First-principles data

hybrid DFT (HSE06) gives a neutral Sn-on-Si antisite (site 2 of 5) in SnSi11 in C222 (48-atom cell, Si-rich) (remark: doubtful: it includes the strain energy of another functional's geometry) a ΔEf of -0.13 eV.